Within HSE06-D3(BJ)//r2SCAN+rVV10 with a CCSD(T) cluster correction, the etch step (*Si)2(*SiCl)SiCl + H2O(g) → (*Si)2(*SiCl)Si(OH) + HCl(g) (H2O replacing Cl) on Cl-terminated Si(100)-(2×1) (one Cl per dimer atom) (lateral cell size: 1.18 nm²) (remark: not checked against measurements) is found to have a pre-reaction adsorption energy (negative = favorable) of -0.29 eV, an energy of reaction for infinitely separated reactants and products of 0.16 eV, a reaction energy before product desorption (relative to isolated reactants) of 0.22 eV and a desorption energy of the gas-phase product of -0.06 eV.